Computed values

SnMgCu2S4 (I-42m, No. 121) / HSE06 / HSE06 Fermi surface complexity factor for electrons 0.9 / smallest principal electron effective mass (HSE06) 0.23 m0 / HSE06 electron effective mass along the heaviest direction 0.24 m0 / minimum same-k energy spacing from the lowest conduction band to the next near the conduction band minimum in HSE06 1.45 eV / assured electron Fermi-surface complexity factor Nv*K* at the HSE06 level 0.9 / assured conduction-band density of states effective mass at the HSE06 level 0.22 m0
kawazulite (Bi2Te2Se) / HSE06 / HSE06 Fermi surface complexity factor for electrons 3.3 / smallest principal electron effective mass (HSE06) 0.16 m0 / HSE06 electron effective mass along the heaviest direction 1.26 m0 / minimum same-k energy spacing from the lowest conduction band to the next near the conduction band minimum in HSE06 0.73 eV / assured electron Fermi-surface complexity factor Nv*K* at the HSE06 level 3.3 / assured conduction-band density of states effective mass at the HSE06 level 0.49 m0
ZnSb2F8 (C2/m, No. 12) / HSE06 / HSE06 Fermi surface complexity factor for electrons 3.2 / smallest principal electron effective mass (HSE06) 0.735 m0 / HSE06 electron effective mass along the heaviest direction 3.86 m0 / minimum same-k energy spacing from the lowest conduction band to the next near the conduction band minimum in HSE06 0.17 eV / assured electron Fermi-surface complexity factor Nv*K* at the HSE06 level 2.9 / assured conduction-band density of states effective mass at the HSE06 level 2.46 m0
AgZn2GaSe4 (I-42m) / HSE06 / HSE06 Fermi surface complexity factor for electrons 0.9 / smallest principal electron effective mass (HSE06) 0.13 m0 / HSE06 electron effective mass along the heaviest direction 0.13 m0 / minimum same-k energy spacing from the lowest conduction band to the next near the conduction band minimum in HSE06 1.72 eV / assured electron Fermi-surface complexity factor Nv*K* at the HSE06 level 0.9 / assured conduction-band density of states effective mass at the HSE06 level 0.13 m0